Simulation summary

RPBE//r2SCAN+rVV10 run on low-quartz SiO₂ (0001) surface covered with geminal silanols at 9.7 OH groups per nm², etch step (*O)2SiF2 + HCl(g) + H2O(g) → (*O)SiClF2 + *OH + H2O(g) (HCl breaking the Si-O back bond, with H2O as the proton's relay), lateral cell size: 1.44 nm² (remark: not checked against measurements; a proton is already shared or passed in the adsorbed state) finished: co-adsorption energy of both molecules before reaction (negative if bound) = -0.40 eV